Simulation summary

| Formula | Space group | System | Functional | Remark | Substitution energy [eV] |
|---|---|---|---|---|---|
| tetragonal Sr₄PBiO | I4mm, #107 | Sn incorporated on the Bi sublattice (Sn(Bi)), site fraction 1/5 | OFR2 | doubtful: it includes the strain energy of another functional's geometry | 1.49 |
| tetragonal Hf₃Te₂ | I4/mmm, #139 | Sn incorporated on the Hf sublattice (Sn(Hf)) (10-fold site), site fraction 1/15 | DFT-r2SCAN | doubtful: it includes the strain energy of another functional's geometry | 1.22 |
| CaTi2O4 | Cmcm | Mg substituting for Ti, 1 in 12 | DFT-PBEsol | - | -0.01 |
| trigonal ZrSnS₃Se | P3m1, #156 | Ta incorporated on the Zr sublattice (Ta(Zr)) (site 2 of 2), site fraction 1/6 | r²SCAN+D3(BJ) | - | 2.25 |
| Hg2Zn2SeTe3 | P-4m2 | In substituting for Zn, 1 in 8 | DFT-PBEsol | - | 0.69 |
| ZrIBr2 | Amm2 | Te substituting for I, 1 in 8 | r²SCAN+D3(BJ) | - | 0.56 |
| trigonal ZrSnS₂Te₂ | P3m1, #156 | W incorporated on the Sn sublattice (W(Sn)) (next to 6 Te), site fraction 1/8 | DFT-r2SCAN | doubtful: it includes the strain energy of another functional's geometry | 0.79 |
| tetragonal TiPtO₄ | I4₁md, #109 | P incorporated on the O sublattice (P(O)) (next to 2 Pt and 1 Ti), site fraction 1/24 | DFT-HSE06 | doubtful: it includes the strain energy of another functional's geometry | 3.71 |
| Ca3YAl8 | P3m1 | Sn substituting for Al (site 3 of 4), 1 in 24 | r²SCAN+SOC | - | -0.07 |
| CdHgZn2Te4 | R3m | B substituting for Zn (site 2 of 2), 1 in 8 | DFT-PBEsol | - | 3.28 |
| cubic perovskite CsCdF3 | Pm-3m | Hg substituting for Cd, 1 in 7 | DFT-r2SCAN | doubtful | 2.66 |
| hexagonal ScZrPd₄Ga₂ | P-6m2, #187 | Au incorporated on the Pd sublattice (Au(Pd)) (next to 3 Ga, 4 Pd, 3 Sc and 1 Zr), site fraction 1/16 | r²SCAN+SOC | doubtful: it includes the strain energy of another functional's geometry | 0.25 |
| HfSnSSe3 | P2/m | Sb substituting for Sn (next to 2 S and 4 Se), 1 in 4 | PET-OMat-S+D3(BJ) (machine-learned potential) | - | 0.51 |
| tetragonal ScHfPd₆ | P4/mmm, #123 | Cu incorporated on the Pd sublattice (Cu(Pd)) (next to 8 Pd and 4 Sc), site fraction 1/24 | DFT-HSE06 | doubtful: it includes the strain energy of another functional's geometry | 0.75 |
| orthorhombic Ba₂P | Cmce, #64 | S incorporated on the P sublattice (S(P)), site fraction 1/8 | DFT-HSE06 | - | -1.55 |
| orthorhombic Y₇Co₂Te₂ | Imm2, #44 | Se incorporated on the Te sublattice (Se(Te)) (8-fold site), site fraction 1/6 | DFT-HSE06 | - | -0.54 |
| cubic MnN | Fm-3m, #225 | Br incorporated on the N sublattice (Br(N)), site fraction 1/16 | MACE-MPA-0 (machine-learned potential) | not the ground state | 3.27 |
| monoclinic Mo₂V₂S₅Te₃ | Cm, #8 | Se incorporated on the Te sublattice (Se(Te)) (site 3 of 3), site fraction 1/6 | PET-MAD-S 1.6 (machine-learned potential) | doubtful: it includes the strain energy of another functional's geometry | -0.89 |
| monoclinic SnGe₂SiSe₈ | P2, #3 | Sb incorporated on the Se sublattice (Sb(Se)) (next to 1 Si and 1 Sn), site fraction 1/16 | DFT (LDA) | doubtful: it includes the strain energy of another functional's geometry | 1.54 |
| rhombohedral LaIr₄Se₈ | R-3m, #166 | P incorporated on the Se sublattice (P(Se)) (site 1 of 2), site fraction 1/16 | DFT-r2SCAN | - | 0.17 |
| orthorhombic Y₅Ge₆ | Cmmm, #65 | Sb incorporated on the Ge sublattice (Sb(Ge)) (9-fold site), site fraction 1/18 | DFT-r2SCAN | - | 0.11 |
| monoclinic LuO₂ | C2/m, #12 | Ca incorporated on the Lu sublattice (Ca(Lu)), site fraction 1/8 | optB88-vdW | doubtful: it includes the strain energy of another functional's geometry | 3.11 |
| tetragonal ZrCuGe | P4/nmm, #129 | Ag incorporated on the Cu sublattice (Ag(Cu)), site fraction 1/8 | r²SCAN+rVV10 | - | 0.73 |
| orthorhombic Y₃AlC₃ | Pmma, #51 | Ga incorporated on the Al sublattice (Ga(Al)), site fraction 1/4 | DFT-r2SCAN | - | -0.14 |
| Heusler TiCo₂Al | - | Re incorporated on the Ti sublattice (Re(Ti)), site fraction 1/8 | DFT-r2SCAN | - | 1.26 |
| monoclinic Mg₃CdZn₂S₆ | Cm, #8 | Na incorporated on the Mg sublattice (Na(Mg)) (site 1 of 3), site fraction 1/9 | r²SCAN+D3(BJ) | - | 2.88 |
| rhombohedral SrMg₄AgZn₂ | R-3m, #166 | Cd incorporated on the Ag sublattice (Cd(Ag)), site fraction 1/4 | PET-MAD-S 1.6 (machine-learned potential) | - | 0.19 |
| VMoMnFeAl | R3m | In substituting for Al, 1 in 7 | MACE-MPA-0 (machine-learned potential) | - | 1.69 |
| Ga7As4Sb3 | P1 | Ge substituting for Sb (site 1 of 3), 1 in 6 | DFT-PBEsol | doubtful | 0.42 |
| cubic aluminum antimonide AlSb | F-43m | Bi atom occupying an Al lattice site, 1/27 substitution | DFT-PBEsol | doubtful | 1.38 |
| tetragonal In₄Ga₃Sb₇ | I-4m2, #119 | Al incorporated on the Ga sublattice (Al(Ga)) (site 2 of 2), site fraction 1/6 | vdW-DF2 | doubtful: it includes the strain energy of another functional's geometry | -0.38 |
| trigonal Zr₃RuRh₂ | P-3m1, #164 | Ti incorporated on the Zr sublattice (Ti(Zr)) (next to 5 Rh and 3 Ru), site fraction 1/18 | DFT-PBEsol | - | 0.17 |